Computed values

Crystal	Theory	Result
Ru (10-12) grain boundary with C at interstitial site 1	LDA (Quantum ESPRESSO, on a learned potential's structure, mesh ang: 32)	segregation energy normalized by the number of defects -0.18 eV; specific grain-boundary energy 0.93 J m-2
Cu Σ19(331) GB with S substituting for Cu at the open site	DFT-r2SCAN	segregation energy normalized by the number of defects -0.51 eV; grain boundary excess volume 1.41 Å
Σ11(332) Mo GB with S inserted interstitially at position 2	r²SCAN (our DFT code, on a learned potential's structure, mesh ang: 32)	segregation energy normalized by the number of defects -2.47 eV
Mo Σ5(210) GB + 2V_Mo (loose and tight sites)	r²SCAN (VASP, on a learned potential's structure, cutoff ev: 450, mesh ang: 32, semicore: True)	segregation energy normalized by the number of defects -2.34 eV; specific grain-boundary energy 3.289 J m-2
Ru (11-23) grain boundary with O at interstitial site 2	PET-MAD (a learned potential)	segregation energy normalized by the number of defects -1.75 eV; grain boundary excess volume 0.418 Å